Simulation summary

bare Cu(111) versus hydroxylated monoclinic ZrO2(-111), with 4.5 bridging OH per nm², initial uptake of HfCl4 after the inhibitor trimethoxy(propyl)silane (100 Pa; a layer with a one-molecule gap in each cell wherever it stays), precursor at 10 Pa by transition-state theory on rev-vdW-DF2//r2SCAN+rVV10 (no better than guessing on published processes) (remark: this method missed its lab check on sticking probabilities; first steps on ideal surfaces, not a film's selectivity; the limits are for a further step that takes 1 s or no time; this approach missed its lab check on selectivity; uptake on ZrO2 is rough) -> lower limit of log10 of the uptake rate on Cu(111) over that on ZrO2 (150 °C) -8.8, lower limit of log10 of the uptake rate on Cu(111) over that on ZrO2 (250 °C) -10.2, lower limit of log10 of the uptake rate on Cu(111) over that on ZrO2 (350 °C) -11.1, upper limit of log10 of the uptake rate on Cu(111) over that on ZrO2 (150 °C) 0.0, upper limit of log10 of the uptake rate on Cu(111) over that on ZrO2 (250 °C) 0.0, upper limit of log10 of the uptake rate on Cu(111) over that on ZrO2 (350 °C) -0.1